DFT results

We ran r²SCAN on Mg₃CuIn (C2/m, no. 12) and found that its Cu 3d partial density of states at the Fermi level per eV per Cu atom is 0.053, its In 5s partial density of states at the Fermi level per eV per In atom is 0.11 and its In 5p partial density of states at the Fermi level per eV per In atom is 0.48.

We ran r²SCAN on MgIn₅S₈ (F4̄3m, no. 216) and found that its In 5s partial density of states at the Fermi level per eV per In atom is 0.23, its In 5p partial density of states at the Fermi level per eV per In atom is 0.075 and its S 3p partial density of states at the Fermi level per eV per S atom is 0.10.

We ran r²SCAN on La₂AgAl₂ (C2/m, no. 12) and found that its La 5d partial density of states at the Fermi level per eV per La atom is 0.94, its La 4f partial density of states at the Fermi level per eV per La atom is 0.094, its Ag 4d partial density of states at the Fermi level per eV per Ag atom is 0.067 and its Al 3p partial density of states at the Fermi level per eV per Al atom is 0.63.

We ran r²SCAN on Ag₃O₂(SeO₄) (Cmc2₁, no. 36) and found that its Ag 4d partial density of states at the Fermi level per eV per Ag atom is 0.27, its Se 4p partial density of states at the Fermi level per eV per Se atom is 0.007 and its O 2p partial density of states at the Fermi level per eV per O atom is 0.14.

We ran r²SCAN on double hexagonal close-packed Ce (P63/mmc) and found that its Ce 5d partial density of states at the Fermi level per eV per Ce atom is 0.54 and its Ce 4f partial density of states at the Fermi level per eV per Ce atom is 1.20.

When Cu₈O₇ (I4̄m2, no. 119) is calculated with r²SCAN+U, the Cu 3d partial density of states at the Fermi level per eV per Cu atom is 0.13 and the O 2p partial density of states at the Fermi level per eV per O atom is 0.098.

When PtAgIn₄ (P4/mmm, no. 123) is calculated with r²SCAN, the Pt 5d partial density of states at the Fermi level per eV per Pt atom is 0.18, the Ag 4d partial density of states at the Fermi level per eV per Ag atom is 0.048, the In 5s partial density of states at the Fermi level per eV per In atom is 0.079 and the In 5p partial density of states at the Fermi level per eV per In atom is 0.32.

We ran r²SCAN on Ba₂Al₃Si (Pmm2, no. 25) and found that its Ba 5d partial density of states at the Fermi level per eV per Ba atom is 0.75, its Al 3p partial density of states at the Fermi level per eV per Al atom is 0.42 and its Si 3p partial density of states at the Fermi level per eV per Si atom is 0.18.